B2GP-PLYP-D3(BJ)//ωB97X-D3(BJ) gives gaseous Co2(CO)8 (name: dicobalt octacarbonyl) (remark: not checked against measurements) an anion vertical detachment energy (the anion is rearranged) of 2.62 eV. PBE0-D3(BJ)//ωB97X-D3(BJ) predicts that gaseous Rh(OH) (name: hydroxorhodium) (remark: not checked against measurements; a ground state's spin is unsure; not a one-electron transition, so may not be a spectrum's first strong band) has an anion vertical detachment energy of 1.07 eV. ωB97M-V//ωB97X-D3(BJ) predicts that gaseous AlMe3(PH3) (name: trimethyl(phosphine)aluminium) (remark: not checked against measurements; the ion is at best metastable) has an anion vertical detachment energy of 1.09 eV. ωB97M-V//ωB97X-D3(BJ) predicts that gaseous C2HF3 (name: trifluoroethylene) (remark: not checked against measurements; the ion is at best metastable) has an anion vertical detachment energy of 1.17 eV.